monoclinic HfO2, Ba–Ta complex (Ba_Hf–Ta_Hf), in its lowest form at each charge / HSE (remark: the supercell may bias an open shell's anisotropy; not checked against measurements) / lowest principal value of the elastic dipole (positive if it expands the crystal) (charge -2, Fermi level at the valence band top) 14.4 eV / middle principal value of the elastic dipole (positive if it expands the crystal) (charge -2, Fermi level at the valence band top) 23.4 eV / highest principal value of the elastic dipole (positive if it expands the crystal) (charge -2, Fermi level at the valence band top) 34.0 eV
ZrB2 (space group P6/mmm), Ti migration by the vacancy mechanism, on Zr's site, paired with a vacancy of Zr / PBEsol on r2SCAN geometries (remark: the same calculation in r2SCAN missed its lab check; may not be converged with the cell's size) / activation energy of diffusion at a fixed vacancy concentration 5.92 eV